Simulation summary

PBEsol on HSE06 geometries predicts that chromium replacing hafnium in monoclinic hafnium oxide in No. 14 (q = +1, S = 1/2, approximately C1 symmetry) has a spin population summed over all Cr atoms of 1.04 electrons, a spin population summed over all Hf atoms of 0.02 electrons and a spin population summed over all O atoms of -0.06 electrons.